formula & symmetry & functional & result \\
\hline
monoclinic C5H8F4N2O & C2/c, no. 15 & r2SCAN+rVV10 & electron density-of-states effective mass 8.0 m₀; conduction band effective density of states Nc at 300 K 5.7e+20 per cm³; energy difference between the first and second conduction bands 0.25 eV; mh* 16 m₀; hole DOS mass mdh 10 m₀; effective density of states in the valence band at 300 K 8.1e+20 per cm³ \\
monoclinic zinc triflimide & P21/c, no. 14 & r2SCAN+rVV10 & electron density-of-states effective mass 8.8 m₀; conduction band effective density of states Nc at 300 K 6.6e+20 per cm³; energy difference between the first and second conduction bands 0.00 eV; mh* 21 m₀; hole DOS mass mdh 13 m₀; effective density of states in the valence band at 300 K 1.1e+21 per cm³ \\
triclinic Gd2(C2O4)(HPO3)2·4H2O & P-1, no. 2 & DFT (r2SCAN) & electron density-of-states effective mass 13 m₀; conduction band effective density of states Nc at 300 K 1.2e+21 per cm³; energy offset of the next same-spin conduction band 0.58 eV; mh* 15 m₀; hole DOS mass mdh 16 m₀; effective density of states in the valence band at 300 K 1.5e+21 per cm³ \\
SrV2O(PO4)2 & Pnma & r2SCAN+U & electron density-of-states effective mass 18 m₀; conduction band effective density of states Nc at 300 K 1.9e+21 per cm³; energy offset of the next same-spin conduction band 0.00 eV; energy separation to the opposite-spin conduction band minimum 1.24 eV; mh* 4.3 m₀; hole DOS mass mdh 3.7 m₀ \\